Calculated properties

| crystal | space group | theory | remark | result |
|---|---|---|---|---|
| LaCu | Pnma | r2SCAN | metallic, and in good metals electrons carry most of the heat | Wiedemann–Franz electronic thermal conductivity at 300 K 8.5 W m-1 K-1; ratio of bulk to shear moduli (K/G) 3.84; longitudinal wave velocity 3.23 km s⁻¹; v_t 1.42 km s⁻¹; mean sound velocity v_m 1.60 km s⁻¹; Debye temperature θ_D 164 K; κ_min 0.40 W m-1 K-1 |
| Ni₆SnAs | P4/mmm, tetragonal | r2SCAN | metallic, and in good metals electrons carry most of the heat | Wiedemann–Franz electronic thermal conductivity at 300 K 23 W m-1 K-1; ratio of bulk to shear moduli (K/G) 2.54; longitudinal wave velocity 5.59 km s⁻¹; v_t 2.84 km s⁻¹; mean sound velocity v_m 3.18 km s⁻¹; Debye temperature θ_D 415 K; κ_min 1.2 W m-1 K-1 |
| FePt₂Cu | P4/mmm, tetragonal | r2SCAN | metallic, and in good metals electrons carry most of the heat | Wiedemann–Franz estimate of the electron thermal conductivity in PBEsol at 300 K 37 W m-1 K-1; ratio of bulk to shear moduli (K/G) 2.53; longitudinal wave velocity 4.67 km s⁻¹; v_t 2.38 km s⁻¹; mean sound velocity v_m 2.66 km s⁻¹; Debye temperature θ_D 332 K; κ_min 0.92 W m-1 K-1 |
| VWMo₂ | Fm3̄m, cubic | r2SCAN | metallic, and in good metals electrons carry most of the heat | Wiedemann–Franz electronic thermal conductivity at 300 K 170 W m-1 K-1; ratio of bulk to shear moduli (K/G) 2.32; longitudinal wave velocity 6.00 km s⁻¹; v_t 3.14 km s⁻¹; mean sound velocity v_m 3.51 km s⁻¹; Debye temperature θ_D 423 K; κ_min 1.1 W m-1 K-1 |